{"formula": "amorphous Al0.5Mg0.5O0.76N0.33 on GaN", "xc": "dielectric-dependent PBE0", "remark": "a learned potential made the glass", "calculated gate dielectric bandgap [eV]": 4.75}
{"formula": "monoclinic TaSb2 (10-1) with a L12-ordered CuAu3 (111) overlayer, lattice match 2", "xc": "r2SCAN+rVV10", "work of separation [J/m^2]": 1.39, "minimum distance across the interface d_min [Å]": 2.63, "contact potential difference Φ(film) − Φ(substrate) [eV]": 0.246}
{"formula": "P-6m2 TaN(10-10) on Pnna GeAsSe(001), fit 2", "xc": "r2SCAN+rVV10", "minimum distance across the interface d_min [Å]": 3.20, "interfacial dipole energy [eV]": 0.0808}
{"formula": "ScOBr bilayer", "xc": "r2SCAN+rVV10", "work of separation [J/m^2]": 0.216, "tangential stiffness [GPa/nm]": 14.8, "z_min(upper-layer nuclei) − z_max(lower-layer nuclei) [Å]": 2.87}
{"formula": "hexagonal YSi2 (10-10) with a hexagonal WN (10-10) overlayer, lattice match 2", "xc": "r2SCAN+rVV10", "work of separation [J/m^2]": 1.02, "minimum distance across the interface d_min [Å]": 1.85, "contact potential difference Φ(film) − Φ(substrate) [eV]": 0.468}
{"formula": "Aea2 Si2CN4(100) on Fm-3m PbPo(100)", "xc": "r2SCAN+rVV10", "work of separation [J/m^2]": 0.530, "minimum distance across the interface d_min [Å]": 2.32, "interfacial dipole energy [eV]": 0.976}
{"formula": "P6/mmm SrAg5(11-21) on Fm-3m MnS(100)", "xc": "r2SCAN+rVV10", "minimum distance across the interface d_min [Å]": 2.75, "interfacial dipole energy [eV]": 0.0454}
{"formula": "Fm-3m BaS(100) on Ia-3 La2O3(110)", "xc": "r2SCAN+rVV10 with HSE06 band edges", "Ev(film) - Ev(substrate) [eV]": 0.918, "Ec(film) - Ec(substrate) [eV]": -0.927}
{"formula": "ZrO2 (001) (baddeleyite structure)/Ag (001) interface", "xc": "r2SCAN+rVV10 with HSE06 band edges", "Schottky barrier height for electrons [eV]": 1.11}
{"formula": "cubic HoTl (100) with a face-centered cubic Pt (100) overlayer", "xc": "r2SCAN+rVV10", "work of separation [J/m^2]": 5.44, "minimum distance across the interface d_min [Å]": 2.55, "contact potential difference Φ(film) − Φ(substrate) [eV]": 2.33}
{"formula": "cubic BaF2 (111) with a B2 PrHg (110) overlayer", "xc": "r2SCAN+rVV10", "remark": "this method failed a lab check: work of separation", "work of separation [J/m^2]": 0.769}
{"formula": "Im-3m Li(110) on Pnma SrRuO3(010), fit 3", "xc": "r2SCAN+rVV10", "work of separation [J/m^2]": 3.56, "minimum distance across the interface d_min [Å]": 1.79, "contact potential difference Φ(film) − Φ(substrate) [eV]": -1.48}
{"formula": "Pt3Bi on top of a-SiO2", "xc": "r2SCAN with HSE06 band edges", "remark": "a learned potential made the glass; doubtful", "Schottky barrier height for holes [eV]": 5.15}
{"formula": "P63/mmc Ti2AlC(0001) on P4/nmm Bi2OS2(001)", "xc": "r2SCAN+rVV10 with HSE06 band edges", "remark": "this method failed a lab check: a barrier's change between two metals on one substrate", "Schottky barrier height for holes [eV]": 1.37}
{"formula": "cubic Si (100) with a tetragonal ZnP2 (001) overlayer, lattice match 3", "xc": "r2SCAN+rVV10", "work of separation [J/m^2]": 1.13, "minimum distance across the interface d_min [Å]": 2.28, "interfacial dipole energy [eV]": -0.743}
{"formula": "rhombohedral AlF3 (10-14) with a cubic RhSi (110) overlayer", "xc": "r2SCAN+rVV10", "minimum distance across the interface d_min [Å]": 1.71, "interfacial dipole energy [eV]": -1.69}